Calculations on a surface Ir atom (bonded to 9 Ir, and to Al of the adsorbate; level with the adsorbate-free surface's top heavy atom; one of 2 alike) beside the adsorbed product of the step AlCl3 → AlCl2* + Cl* on pristine Ir(111) (coverage 0.98 per nm²) with RPBE ΔSCF on r2SCAN+rVV10 geometries (remark: its lab check passed, but had no case like this; the product may have lower forms) yield an Ir 4f7/2 binding energy (referenced to the Fermi level, calibrated to one measured line) of 60.31 eV and an Ir 4f7/2 core-level shift with respect to the substrate line of -0.50 eV.